- AgAl5Se8 in F-43m, No. 216, -4.5% biaxial strain in the (001) plane: MACE-MPA-0+D3(BJ) (machine-learned potential) mean atomic volume 21.0 Å^3/atom